crystal & space group & case & functional & remark & formation energy [eV] \\
\hline
AgFr$_{2}$SbCl$_{6}$ & Fm$\bar{3}$m, #225 & neutral vacancy on the Fr sublattice (V$_{\mathrm{Fr}}$), 30-atom simulation cell, with respect to the elemental phases & GGA-PBEsol & - & 3.8 \\
MgRh4Al3 & P4/mmm & neutral He interstitial, 32-atom cell, from the pure elements & HSE & doubtful: it includes the strain energy of another functional's geometry & 5.1 \\
Y2Pt3CuGe4 & P-4m2 & neutral Y vacancy, 30-atom cell, from the pure elements & HSE & doubtful: it includes the strain energy of another functional's geometry & 4.6 \\
Ga$_{4}$Cu$_{5}$Mg$_{2}$ & Fmmm, #69 & neutral vacancy on the Cu sublattice (V$_{\mathrm{Cu}}$) (site 3 of 3), 33-atom simulation cell, with respect to the elemental phases & SOGGA & doubtful: it includes the strain energy of another functional's geometry & 0.8 \\
ZnRh$_{3}$W$_{2}$ & P4/mmm, #123 & neutral W antisite on the Zn site (W$_{\mathrm{Zn}}$), 24-atom simulation cell, with respect to the elemental phases & SOGGA & doubtful: it includes the strain energy of another functional's geometry & 1.1 \\
Al$_{4}$PtIr$_{3}$ & P4/mmm, #123 & neutral vacancy on the Ir sublattice (V$_{\mathrm{Ir}}$) (next to 8 Al, 5 Ir and 1 Pt), 32-atom simulation cell, with respect to the elemental phases & HSE & doubtful: it includes the strain energy of another functional's geometry & 2.4 \\
V12AuGa3 & Pmmm & neutral Au-on-Ga antisite (site 1 of 2), 32-atom cell, from the pure elements & r²SCAN+SOC & doubtful: it includes the strain energy of another functional's geometry & 0.2 \\
NaGeBiTe3 & P3m1 & neutral Ge interstitial, 24-atom cell, from the pure elements & GGA-PBEsol & doubtful & 2.2 \\
Al$_{2}$Ga$_{3}$Y & P$\bar{3}$m1, #164 & neutral vacancy on the Y sublattice (V$_{\mathrm{Y}}$), 36-atom simulation cell, with respect to the elemental phases & GGA-PBEsol & doubtful & 3.5 \\
Pt7Ag & Fm-3m & neutral Pt vacancy (next to 2 Ag and 10 Pt), 32-atom cell, Ag-rich & revTPSS & doubtful: it includes the strain energy of another functional's geometry & 1.8 \\
Co$_{3}$Fe & R$\bar{3}$m, #166 & neutral vacancy on the Fe sublattice (V$_{\mathrm{Fe}}$), 36-atom cell, Fe-rich growth conditions & GGA-PBEsol & - & 1.9 \\
Al$_{8}$CuCoRu$_{6}$ & P4/mmm, #123 & neutral vacancy on the Ru sublattice (V$_{\mathrm{Ru}}$) (site 1 of 4), 32-atom simulation cell, with respect to the elemental phases & r²SCAN & - & 1.5 \\
Ag$_{5}$Au$_{5}$Ba$_{2}$ & Pmmm, #47 & neutral vacancy on the Ba sublattice (V$_{\mathrm{Ba}}$) (next to 12 Ag and 6 Au), 24-atom simulation cell, with respect to the elemental phases & MACE-MPA-0 (machine-learned potential) & - & 2.8 \\
Y3Sc2 & R-3m & neutral Y-on-Sc antisite, 35-atom cell, Y-rich & LDA & doubtful: it includes the strain energy of another functional's geometry & 0.0 \\
GaZn$_{3}$Au$_{4}$Ba$_{2}$ & P$\bar{4}$m2, #115 & neutral Au antisite on the Zn site (Au$_{\mathrm{Zn}}$) (5-fold site), 30-atom simulation cell, with respect to the elemental phases & r²SCAN & - & -0.1 \\
Ni$_{4}$PtZr & F$\bar{4}$3m, #216 & neutral vacancy on the Ni sublattice (V$_{\mathrm{Ni}}$), 24-atom simulation cell, with respect to the elemental phases & MACE-MPA-0 (machine-learned potential) & - & 1.4 \\
Ni$_{4}$TiZr$_{2}$Sb$_{4}$ & I$\bar{4}$2m, #121 & neutral vacancy on the Zr sublattice (V$_{\mathrm{Zr}}$), 33-atom simulation cell, with respect to the elemental phases & SevenNet-l3i5 (machine-learned potential) & - & 2.7 \\
BaNaBO$_{3}$ & C2/m, #12 & neutral vacancy on the Na sublattice (V$_{\mathrm{Na}}$) (site 2 of 2), 48-atom simulation cell, with respect to the elemental phases & r²SCAN+D3(BJ)-ATM & - & 4.3 \\
Al$_{7}$Ni$_{5}$Rh$_{2}$ & P2/m, #10 & neutral Ni antisite on the Al site (Ni$_{\mathrm{Al}}$) (site 4 of 4), 28-atom simulation cell, with respect to the elemental phases & SevenNet-0 (machine-learned potential) & - & 1.0 \\
ZrNb2MoS8 & Imm2 & neutral S vacancy (site 4 of 4), 24-atom cell, from the pure elements & optB88-vdW & doubtful: it includes the strain energy of another functional's geometry & 2.6 \\
NiSiP$_{2}$ & P$\bar{4}$m2, #115 & neutral P antisite on the Ni site (P$_{\mathrm{Ni}}$), 32-atom simulation cell, with respect to the elemental phases & optB86b-vdW & doubtful: it includes the strain energy of another functional's geometry & 1.0 \\
La$_{4}$Te$_{7}$ & Cmm2, #35 & neutral vacancy on the Te sublattice (V$_{\mathrm{Te}}$) (6-fold site), 33-atom cell, La-rich growth conditions & r²SCAN+D3(BJ)-ATM & doubtful: it includes the strain energy of another functional's geometry & -1.1 \\
PdSc$_{3}$O & Cmcm, #63 & neutral vacancy on the Sc sublattice (V$_{\mathrm{Sc}}$) (15-fold site), 30-atom simulation cell, with respect to the elemental phases & GGA-PBEsol & - & 2.3 \\
Pd2SbTe3 & P-3 & neutral Te interstitial, 36-atom cell, from the pure elements & rev-vdW-DF2 & doubtful: it includes the strain energy of another functional's geometry & 2.1 \\
MoSnIn$_{2}$O$_{8}$ & Cmmm, #65 & neutral vacancy on the In sublattice (V$_{\mathrm{In}}$), 24-atom simulation cell, with respect to the elemental phases & GGA-PBEsol & - & 8.6 \\
K2BaMnV2O8 & P-3m1 & neutral V vacancy, 28-atom cell, from the pure elements & mBEEF & doubtful: it includes the strain energy of another functional's geometry & 9.5 \\
Pb$_{3}$MgS$_{3}$Se & R3m, #160 & neutral Mg antisite on the Pb site (Mg$_{\mathrm{Pb}}$) (site 1 of 3), 32-atom simulation cell, with respect to the elemental phases & r²SCAN & - & -1.5 \\
Pd3Au4Cu & C2/m & neutral Cu vacancy, 32-atom cell, from the pure elements & GGA-PBEsol & - & 1.2 \\
Bi$_{2}$Sn$_{6}$Pd & P31m, #157 & neutral Bi self-interstitial (Bi$_{\mathrm{i}}$), 27-atom simulation cell, with respect to the elemental phases & OFR2 & doubtful: it includes the strain energy of another functional's geometry & 0.7 \\
In$_{2}$PtHf$_{6}$ & P$\bar{6}$2m, #189 & neutral vacancy on the Hf sublattice (V$_{\mathrm{Hf}}$) (13-fold site), 27-atom simulation cell, with respect to the elemental phases & HSE & doubtful: it includes the strain energy of another functional's geometry & 2.4 \\
Si$_{2}$CGe & Pmm2, #25 & neutral vacancy on the Ge sublattice (V$_{\mathrm{Ge}}$) (site 3 of 3), 48-atom simulation cell, with respect to the elemental phases & OFR2 & doubtful: it includes the strain energy of another functional's geometry & 0.3 \\
Sn$_{4}$La$_{10}$O$_{3}$ & I4/mmm, #139 & neutral vacancy on the La sublattice (V$_{\mathrm{La}}$) (site 3 of 4), 34-atom simulation cell, with respect to the elemental phases & TM & doubtful: it includes the strain energy of another functional's geometry & 2.9 \\